First-principles data

Li2CuW2O8 (P-1) / revPBE / computed band gap 0.43 eV
GeC (#194) / DFT (LDA) / computed band gap 0.27 eV